DFT results

compound; theory; result
film of V3Si(100) on TiSi2(111) (Fddd); r2SCAN+rVV10; "work of separation 3.97 J/m²; shortest distance across 2.33 Å; contact potential -0.777 eV"
AlP(111)A/YCuS2(001) interface; r2SCAN+rVV10 with HSE06 band edges; "valence offset (film less substrate) 1.00 eV; conduction offset (film less substrate) 0.616 eV"
Fm-3m K2Te(110) on Pm-3m CsCl(110); r2SCAN+rVV10 with HSE06 band edges; "valence offset (film less substrate) 2.90 eV; conduction offset (film less substrate) -0.909 eV"
BaF2(111)/MoO3(100) interface; r2SCAN+rVV10 with HSE06 band edges; "valence offset (film less substrate) 0.660 eV; conduction offset (film less substrate) 6.29 eV"